Within CCSD(T) with measured sublimation enthalpies, the reaction Ir(cod)Cp(g) + 69/2 O3(g) → Ir(s) + 13 CO2(g) + 69/2 O2(g) + 17/2 H2O(g) (cod: 1,5-cyclooctadiene) is found to have an enthalpy change of the reaction at 298 K of -129.86 eV.
Within ωB97M-V with measured sublimation enthalpies, the reaction Ru(dmbd)(CO)3(g) + 5 O3(g) → Ru(s) + 9 CO2(g) + 5 H2(g) (dmbd: 2,3-dimethylbutadiene) (remark: this method missed its lab check) is found to have an enthalpy change of the reaction at 298 K of -40.99 eV.
the reaction TiCpCl3(g) + 17/3 SiH2Cl2(g) → TiSi2(s) + 5/3 CH3CCH(g) + 11/3 SiCl2(g) + 4/3 H2(g) + 7 HCl(g) was studied in ωB97M-V with measured sublimation enthalpies and rev-vdW-DF2's formation energy of the solid (remark: this method missed its lab check), where its enthalpy change of the reaction at 298 K equals 12.36 eV.
Within ωB97M(2) with measured sublimation enthalpies and rev-vdW-DF2's formation energy of the solid, the reaction 2 Ni(iPr-amd)2(g) + SiCl4(g) + 8 H2(g) → Ni2Si(s) + 4 CH3CH(CH3)NCHCH3(g) + 4 CH3CHCH2(g) + 4 HCl(g) + 4 NH3(g) (iPr-amd: N,N'-diisopropylacetamidinate) (remark: the same calculation in ωB97M-V missed its lab check) is found to have an enthalpy change of the reaction at 298 K of 1.18 eV.
the reaction CoCp(CO)2(g) + 12 N2O(g) → Co(s) + 7 CO2(g) + 5/2 H2(g) + 12 N2(g) was studied in ωB97M-V with measured sublimation enthalpies (remark: this method missed its lab check), where its enthalpy change of the reaction at 298 K equals -38.27 eV.
Mo5Si3 deposition via 5 MoOCl4(g) + 8 SiH4(g) → Mo5Si3(s) + 5 SiCl4(g) + 11 H2(g) + 5 H2O(g) was studied in ωB97M-V with measured sublimation enthalpies and rev-vdW-DF2's formation energy of the solid (remark: this method missed its lab check), where its enthalpy change of the reaction at 298 K equals -25.96 eV.
the reaction Sc(MeCp)3(g) + 3 SiH2I2(g) → ScSi(s) + 3 cyclo[C(CH2)CHCHCHCH](g) + 2 SiHI3(g) + 7/2 H2(g) was studied in ωB97M-V with measured sublimation enthalpies and rev-vdW-DF2's formation energy of the solid (remark: this method missed its lab check), where its enthalpy change of the reaction at 298 K equals 5.38 eV.
Within ωB97M(2) with measured sublimation enthalpies, the reaction MoO2(acac)2(g) + 5/6 NH3(g) → Mo(s) + 7/4 Hacac(g) + 5/4 CO(g) + 5/12 N2(g) + 5/4 H2O(g) (Hacac: acetylacetone (enol), acac: acetylacetonate) (remark: the same calculation in ωB97M-V missed its lab check) is found to have an enthalpy change of the reaction at 298 K of 1.91 eV.
the reaction Ni(acac)2(g) + 8 H2O2(g) → Ni(s) + 10 CO2(g) + 15 H2(g) (acac: acetylacetonate) was studied in ωB97M(2) with measured sublimation enthalpies (remark: the same calculation in ωB97M-V missed its lab check), where its enthalpy change of the reaction at 298 K equals -21.51 eV.
Within CCSD(T) with measured sublimation enthalpies and rev-vdW-DF2's formation energy of the solid, the reaction MoOCl4(g) + 3 SiH3CH3(g) → MoSi2(s) + SiCl4(g) + CO(g) + 5 H2(g) + 2 CH4(g) is found to have an enthalpy change of the reaction at 298 K of -4.46 eV.
Within CCSD(T) with measured sublimation enthalpies, WOF4(g) + 3 HCOOH(g) = W(s) + 3 CO2(g) + H2O(g) + 4 HF(g) is found to have an enthalpy change of the reaction at 298 K of 1.06 eV.